Simulation summary

## HgZn2S2Se in R3m, (11-20) surface, 5.9 Å film
DFT-r2SCAN results
ionisation energy: 6.09 eV